formula	space group	system	method	remark	E_form [eV/atom]	experiment
BeHg5Te6	P3m1, no. 156	-	rVV10	doubtful: it includes the strain energy of another functional's geometry	0.0	-
manganese(III) fluoride	Pm-3m, no. 221	spins ferromagnetic	RPA@r2SCAN	doubtful: it includes the strain energy of another functional's geometry	-2.6	MnF3 (C2/c): formation enthalpy = -1071.1 kJ/mol (298 K)